DFT-r2SCAN predicts that Cr2Pd3Pt3 in Fmmm (spins alternating (010) planes) (remark: doubtful: it includes the strain energy of another functional's geometry) has a ΔE vs. ferromagnetic start of 37.31 meV per Cr atom.